Computed values

Within PBEsol+DMFT, V2IrNi2Si4 (P3m1) (-2% uniaxial strain along [0001]) is found to have a largest lasting moment of a d shell in the paramagnet of 0.790 μB, a largest instantaneous moment of a d shell of 2.084 μB and a mass enhancement of the quasiparticles of 1.625.